compound; symmetry; case; functional; remark; result
regular Hf-O bond near the interface of HfO₂ on GaN(0001); -; 1.4 Å into the amorphous HfO2 from interface 1, the Ga face, (0001), of GaN against HfO2, total charge 0, reaction: among the atoms of Hf-O + H2, a step that breaks H-H and forms O-H, Hf-H and Hf-H; r2SCAN meta-GGA; "one path at one site in one model; a more direct path may be much lower; not checked against measurements"; relative energy of the transition state (zero: separated neutral site and H₂ gas molecule) 2.14 eV
wurtzite GaN; P6₃mc; Zn_Ga-Beᵢ, charge +1, Cs symmetry, local vibrational mode: the 2nd highest of 7; PBEsol at r²SCAN's lattice; may lie within the host's longitudinal optical band; harmonic frequency 767 cm-1
amorphous ternary oxide containing indium and zinc in a mole ratio of 5 to 1; -; O atom (neighbours In at 2.10 Å (which has 6 O), In at 2.15 Å (5 O), In at 2.29 Å (5 O), In at 2.42 Å (6 O)), defect-free, quenched sample 5, 1 eV broadening, energy scale calibrated to ZnO's measured peak; r²SCAN with a full core hole; "not checked against measurements; a learned potential made the glass"; "absolute height of the 1st of 3 peaks in the oxygen K-edge absorption spectrum 1.15 Mb; O K-edge absorption cross section at the 2nd of 3 peaks 0.63 Mb; σ_abs at the 3rd of 3 O K-edge peaks 0.44 Mb"
zinc-blende-phase GaN alloyed with P on 4.17% of the anion sublattice; -; stress-free, Ga48P2N46 cell; DFT (PBEsol); the same calculation in HSE06 missed its lab check; computed VBM–CBM gap (counting any defect levels) 1.4 eV
initial complex of WH₃F₃ with BH₃ on the gas-phase ligand-exchange pathway to WH₄F₂ + BH₂F; -; singlet; ωB97X-D3(BJ); -; "d(B–F) for the bond formed by the reaction 2.88 Å; Mayer bond order of the new B–F bond made by the reaction 0.00"
a-ZrF₄; -; reaction Zr* + 4 F* + 2 SiI4(g) → Zr vacancy + ZrF2I2(g) + 2 SiFI3(g) at a top Zr atom (originally bonded to 6 F), 1.39 nm² cell; r²SCAN+rVV10; "this method missed its lab check on which materials etch; one site of one small amorphous model"; energy change of the overall reaction per etched atom 2.43 eV
gas-phase reaction HfF₄ + HBr → HfBrF₃ + HF; -; -; r²SCAN-D4//ωB97X-D3(BJ); "the same calculation in ωB97M-V missed its lab check on activation energies; the saddle lies below the separated products"; H(TS) − H(separated reactants) at 298 K on the singlet (S = 0) surface -0.3 kJ mol⁻¹
rhombohedral LaAlO₃; R3̄c; Zn_Al, in its lowest form at each charge; HSE06 hybrid DFT; "rough, as the host's stress is far from linear; the supercell may bias an open shell's anisotropy; it may have changed its form; not checked against measurements"; "(+1/0) charge transition level above the VBM at -1.5% hydrostatic volume change 0.359 eV; thermodynamic transition level ε(+1/0) relative to the valence band maximum under +2% biaxial strain in the (001) plane 0.363 eV"
the reaction MoO2Cl2* → MoOCl2* + O* on Si-terminated Mo3Si(110) precovered with 8.9 Si per nm²; -; 1.35 nm² cell; harmonic transition-state theory on optB88-vdW//rev-vdW-DF2; "the same calculation in rev-vdW-DF2 missed its lab check on clean surfaces' barriers; may be too fast, as any rise to the separated fragments isn't counted"; log10 of the reaction probability per gas-surface collision at 300 °C 0.0
V_O + H near the Al₂O₃/GaN(0001) interface; -; 1.1 Å into the amorphous Al2O3 from interface 1, the Ga face, (0001), of GaN against Al2O3; HSE06 hybrid DFT; "one site in one model; includes a wider rearrangement of the stack; a lower structure may be missing; not checked against measurements"; binding energy of H relative to an interstitial H 5.1 Å into the amorphous Al₂O₃, E_F at the GaN midgap (positive = bound) -0.84 eV
germanium Ge-Ge bond oxidation (aqueous, oxidizer H₂O₂, cluster model GeH₂(GeH₃)-GeH₃); -; 6 further explicit waters, etchant at 1 mol/L, one-step oxidation; LC-ωPBE-D3(BJ)/SMD//B3LYP-D4; "this method missed its lab check; ωB97M-V's barriers for Ge and SiGe are far above those from measured etch rates"; "largest free energy barrier at 25 °C measured from the reactants or any preceding minimum 204.2 kJ mol⁻¹; log10 of the Eyring rate constant per bond (s⁻¹) at 25 °C and 1 M etchant -23.0"
deprotonation of [Cr(H₃SiO₄)(H₂O)₅]²⁺ in water to give [Cr(H₃SiO₄)(OH)(H₂O)₄]⁺ and H⁺; -; ligand, in any protonation state: silicate; r²SCAN-D4/SMD//B3LYP-D4 with no outer waters and a literature proton hydration energy; "the same calculation in ωB97M-V/SMD missed its lab check; the method's mean absolute error on like measurements is 4.0 log units"; ionisation constant pKa at 25 °C -1.1
the aqueous equilibrium [Sc(H2O)7]³⁺ + C6H4O2²⁻ ⇌ [Sc(C6H4O2)(H2O)4]⁺ + 3 H2O; -; ligand, in any protonation state: catecholate; ωB97M-V/C-PCM//B3LYP-D4 with no outer waters; the same calculation in ωB97M-V/SMD missed its lab check; log stability constant (log₁₀ K) at 25 °C 54.7
amorphous ternary oxide containing gallium and zinc in a mole ratio of 1 to 1; -; "Ga atom (bonded to 4 O; 2.40 Å from the defect) at an O vacancy holding two H (charge +2; as one H on metal and a hydroxyl; the missing O was bonded to 2 Ga and 1 Zn; nearest metals Ga at 1.7 Å, Ga at 1.9 Å, Zn at 2.3 Å, Zn at 2.7 Å and Ga at 3.4 Å)"; LAK on r²SCAN geometries; "such values missed their lab check; a learned potential made the glass"; ⁷¹Ga C_Q 17.0 MHz
Re_i in amorphous Ti₃₈B₂₅N₃₇; -; relaxed from the largest voids, mean over sites; RPBE on r²SCAN geometries; "not checked against measurements; a learned potential made the glass"; E_sol (ref. bulk Re) 1.07 eV
a shorted capacitor of polar (Pca21) Hf0.5Zr0.5O2 (111) between Pt(111) electrodes; -; 6 cation planes thick, ordered alloy, fcc Pt strained to fit the film, abrupt single-domain model, polarization counted from cubic fluorite, with 1/2 H added for each outermost cation at its top interface, polarized away from the top interface, at the interface that the polarization points away from; r²SCAN+rVV10; not checked against measurements; "N_contacts/A for Zr(film)–Pt(electrode) 6.6 per nm²; shortest distance from a film zirconium atom to an electrode platinum atom 3.30 Å; average contact length d_avg from zirconium in the film to platinum in the electrode 3.43 Å; N_contacts/A for Hf(film)–Pt(electrode) 11.0 per nm²; shortest distance from a film hafnium atom to an electrode platinum atom 3.32 Å; average contact length d_avg from hafnium in the film to platinum in the electrode 3.55 Å"
Os; P6₃/mmc; in tension along [10-10], other stresses relaxed; r2SCAN meta-GGA; "not checked against measurements; in r2SCAN an instability sets in before the peak"; engineering tensile strain at peak stress 17.5 %
TiAl₃; I4/mmm; K diffusion by exchange with a vacancy, on Al's site, paired with a vacancy of Al; optB86b-vdW on r²SCAN geometries; "not checked against measurements; activation energies built on it missed their lab check"; "barrier to migration parallel to the (001) plane 1.60 eV; upper-bound activation energy for migration in three dimensions 2.20 eV; highest saddle-point energy for solute jumps, relative to the most stable solute–vacancy pair 1.60 eV"
HfZrO₄; Cmmm; Se_O, on the 4j site with 2 Hf + 1 Zr neighbours at a mean 2.10 Å, with the pure elements as reservoirs; HSE06 hybrid DFT; not checked against measurements; "defect formation enthalpy with the Fermi energy at midgap 5.91 eV; ground-state defect charge for E_F − E_V = E_g/2 0.00 e; energy of formation for net charge +4 with the electron chemical potential at the VBM -2.74 eV; energy of formation for net charge 0 with the electron chemical potential at the VBM 5.91 eV"
monoclinic ZrO2; P21/c; Ta on Zr's site next to a vacancy of O, charge 0, spin 1/2, on the O site with 4 Zr at a mean 2.21 Å, about C1 symmetry, nucleus: Zr with 7 O at 2.05 to 2.27 Å, 3.42 Å from the atom with the most spin; PBEsol on HSE06 geometries; not checked against measurements; quadrupole interaction constant eQV_zz/h for zirconium-91 -23.5 MHz
reaction Rh(C2H4)2(Cp)* → Rh(cyclo[CCHCHCHCH])(C2H4)2* + H* on Rh(211) precovered with 7.9 O per nm²; -; 1.78 nm² cell; harmonic transition-state theory on optB88-vdW//rev-vdW-DF2; "the same calculation in rev-vdW-DF2 missed its lab check on clean surfaces' barriers; the layer rearranges into a higher form than its reference, and a lower one may exist; an adsorbate's ring lies on the surface, and has nearly left its metal; an adsorbed state may be short-lived; the barrier may be too high, as the path starts above the reactants' lowest state; may be too fast, as any rise to the separated fragments isn't counted"; "lg(k_fwd/s⁻¹) at 200 °C 2.6; lg(k_fwd/s⁻¹) at 300 °C 4.5; lg(k_fwd/s⁻¹) at 400 °C 5.8"
H2O adsorbed on Ru(0001) precovered with 2.9 PF3 per nm²; -; 1.02 nm² cell; r²SCAN+rVV10//rev-vdW-DF2; the same calculation in rev-vdW-DF2 missed its lab check on clean surfaces; "adsorbate binding energy (negative = attractive) -0.86 eV; E_ads − E_ads(clean surface), positive if weaker -0.12 eV"
a-InGaZnO₄ at a low density of 4.75 g/cm³; -; O atom (neighbours Ga at 1.87 Å (which has 4 O), Ga at 1.89 Å (4 O), In at 2.13 Å (5 O)), defect-free, quenched sample 6, rearranged to a lower form, 1 eV broadening, energy scale calibrated to ZnO's measured peak; r²SCAN with half a core hole; "not checked against measurements; a learned potential made the glass"; "absolute height of the 1st of 2 peaks in the oxygen K-edge absorption spectrum 1.29 Mb; O K-edge absorption cross section at the 2nd of 2 peaks 0.91 Mb"
reaction Sc(N(CH3)2)3* → Sc(CH3NCH2)(N(CH3)2)2* + H* on Sc/Si-terminated ScSi(010) (axes c < a < b); -; -; rev-vdW-DF2; "this method missed its lab check; the barrier may be too low, as DFT didn't follow the whole path"; "reaction barrier measured from the adsorbed reactant 0.78 eV; transition-state energy relative to the gas-phase reactant -3.04 eV"
amorphous ternary oxide containing indium and gallium in a mole ratio of 3 to 1; -; "Ga atom (bonded to 5 O; 3.91 Å from the defect) at an O vacancy holding one H (charge +1; as H on metal; the missing O was bonded to 4 In; nearest metals In at 1.9 Å, In at 2.3 Å, In at 2.6 Å, In at 2.8 Å and In at 3.3 Å)"; r2SCAN meta-GGA; "not checked against measurements; a learned potential made the glass; without the cell's charged background, about 0.2 eV higher per unit of positive charge; with the core hole its sign may differ"; "initial-state Ga 1s core-level shift (CLS) from the mean Ga binding energy in the defect-free film 0.23 eV; Ga 1s binding energy shift in the initial-state approximation, relative to the same atom without the defect 0.05 eV"
N adsorbed on clean Nb(110), coverage 3.3 nm⁻²; -; 0.92 nm² cell; r²SCAN+rVV10; from a provisional projection; "average ICOHP of the N-Nb bonds for added N coordinated to 5 Nb -3.77 eV; mean N-Nb bond order (ICOBI) for added N bonded to 5 Nb 0.55"
α-Al2O3; R-3c; Ca on Al's site next to interstitial H, charge +1, spin 1/2, about C1 symmetry, nucleus: Al with 6 O at 1.79 to 2.03 Å, 2.01 Å from the atom with the most spin; PBEsol on HSE06 geometries; -; "²⁷Al C_Q 4.91 MHz; Voronoi spin population of the atom -0.005 electrons"
single-layer MoS₂ loaded with 2.9 nm⁻² of added Cl; -; recoil ejection of Cl from the surface, kick along the outward normal to the Cl atom, which has 1 Cl-Mo bond to the surface and is outermost, 1.40 nm² cell at 0 K; r²SCAN molecular dynamics; not checked against measurements; "estimated outward kinetic energy of the ejected Cl atom after a recoil of 3.439 eV 0.14 eV; estimated outward kinetic energy of the ejected Cl atom after a recoil of 4.769 eV 1.49 eV"
wurtzite AlN; -; Y_Al-Va_N, charge -1, spin 1, about Cs symmetry, nucleus: Al with 3 N at 1.90 to 1.95 Å, 2.85 Å from the atom with the most spin; r²SCAN on HSE06 geometries; "the ground state is unsure; the isotropic part lacks core polarization"; "isotropic ²⁷Al HFCC 140 MHz; ²⁷Al anisotropic hyperfine constant b (A∥ = a + 2b) 9.59 MHz"
Ti(CH3CH(CH2)O)(CH3CH(CH3)O) adsorbed on Si/Ti-terminated Ti5Si3(0001); -; -; RPBE//rev-vdW-DF2; "the same calculation in rev-vdW-DF2 missed its lab check; the program warned about an electronic state"; formation energy relative to Ti(s), CH₄(g), H₂O(g) and H₂(g) 2.29 eV
cubic BAs; F4̄3m; Va_B-Hᵢ, charge -2, nearly C3v symmetry, atom: the defect's H, with 1 As as neighbours; r2SCAN meta-GGA; "the structure may be metastable in r2SCAN; may depend on the cell's size and k-points"; "single-atom spring constant k_max along the stiffest direction with all other atoms clamped 14.9 eV/Å²; intermediate principal value of the onsite force-constant tensor Φ_ii (all other atoms clamped) 0.26 eV/Å²; ΔZPE (H − D, harmonic approximation) 41 meV"
amorphous ternary oxide containing indium and zinc in a mole ratio of 2 to 1; -; "O atom (bonded to 4 In; 3.75 Å from the defect) at an O vacancy (charge +2; the missing O was bonded to 3 In; nearest metals In at 2.0 Å, In at 2.0 Å, In at 2.2 Å, In at 3.4 Å and In at 3.4 Å)"; r2SCAN meta-GGA; "such values missed their lab check; a learned potential made the glass; the sign means little, as η is near 1"; "C_Q (e²qQ/h) of ¹⁷O 2.38 MHz; quadrupole asymmetry parameter η 0.98"